At the r²SCAN on HSE06 geometries level, a lead-on-hafnium substitution (PbHf) in m-HfO2 (charge -1, spin 1/2, about C1 symmetry, nucleus: O with 2 Hf at 2.02 to 2.04 Å and 1 Pb at 2.29 Å, 2.29 Å from the atom with the most spin) (remark: this charge is never the stable one; in a test radical the isotropic part was over 25% off the all-electron value) shows an isotropic ¹⁷O hyperfine coupling a of -24.3 MHz and an axial ¹⁷O hyperfine coupling b (A∥ = a + 2b) of -10.2 MHz.